Task: estimate the PW91 result for Nb4Co4SnPb3 [P-43m] (remark: doubtful).
Answer: hole mass (harmonic mean over directions) 1.259 m_e